According to r2SCAN with spin-orbit coupling, Li₂HgGeSe₄ [I4̄2m] has a split-off energy of the valence edge in r2SCAN of 0.355 eV, a spin splitting at the valence edge in r2SCAN of 4 meV, a Rashba coefficient of the valence edge in r2SCAN of 0.24 eV Å, a spin splitting at the conduction edge in r2SCAN of 0.000 meV and a Rashba coefficient of the conduction edge in r2SCAN of 0.01 eV Å.
According to r2SCAN with spin-orbit coupling, Li₂HgGeTe₄ [I4̄] has a split-off energy of the valence edge in r2SCAN of 0.811 eV, a spin splitting at the valence edge in r2SCAN of 2 meV, a Rashba coefficient of the valence edge in r2SCAN of 0.11 eV Å, a share of the valence edge's spins on one axis in r2SCAN of 50 % and an overall share of the valence edge's spins on one axis in r2SCAN of 50 %.